Simulation summary

Formula  Symmetry  Case  Theory  Remark  Result
MoRu3  P-6m2  interstitial S  DFT-r2SCAN  -  single-atom sulfur binding energy in the host -2.05 eV; partial atomic volume of a single added S atom 17.4 Å³; S-induced change in net cell magnetic moment (one atom added) 0.00 μ_B
Sc4As3Te  Cmmm, no. 65  S_i defect  DFT-r2SCAN  -  single-atom sulfur binding energy in the host -1.28 eV; partial atomic volume of a single added S atom 33.1 Å³; S-induced change in net cell magnetic moment (one atom added) 0.00 μ_B
MgZr2N  R-3m  interstitial S  DFT-r2SCAN  -  single-atom sulfur binding energy in the host 2.42 eV; partial atomic volume of a single added S atom 7.0 Å³; S-induced change in net cell magnetic moment (one atom added) 0.00 μ_B
SrGa4O7  C2/c, no. 15  S_i defect  DFT-r2SCAN  -  single-atom sulfur binding energy in the host -2.04 eV; partial atomic volume of a single added S atom 7.0 Å³; S-induced change in net cell magnetic moment (one atom added) 0.00 μ_B
Mo3Si4  I4/mmm  interstitial S  DFT-r2SCAN  with the framework broken  single-atom sulfur binding energy in the host -4.22 eV
Ag2BeSnTe4  I-42m, no. 121  S_i defect  r2SCAN+rVV10  -  single-atom sulfur binding energy in the host -0.46 eV; partial atomic volume of a single added S atom 22.3 Å³; S-induced change in net cell magnetic moment (one atom added) 0.00 μ_B
Zr3Ta2C5  R-3m  interstitial S  DFT-r2SCAN  with one C atom pushed out of its site, with the framework broken  single-atom sulfur binding energy in the host -4.12 eV
Zr2Ta2C3  C2/m, no. 12  S_i defect  DFT-r2SCAN  with one C atom pushed out of its site, with the framework broken  single-atom sulfur binding energy in the host 0.46 eV